compound & space group & method & calculated bandgap [eV] \\
\hline
SnGe2O5 & Pbam & HSE06 & 1.52 \\
Li3Mg2NbO6 & Fddd & HSE06 & 5.37 \\